Calculated properties

When an In atom (bonded to 5 O at 2.08 to 2.44 Å) in amorphous InGaZnO4 with a low mass density of 4.75 g cm⁻³ (pristine, quenched model 5) is calculated with LAK on r2SCAN geometries (remark: such values missed their lab check, which had only other elements; a learned potential made the glass), the quadrupole coupling C_Q of ¹¹⁵In is -330 MHz.